Calculated properties

When Cs₂AuCl (R3̄m) is calculated with WC, the mean electron effective mass is 0.46 m_e.
We ran r2SCAN meta-GGA on CdHg₂Zn₂S₅ (I4̄m2) and found that its mean electron effective mass is 0.12 m_e.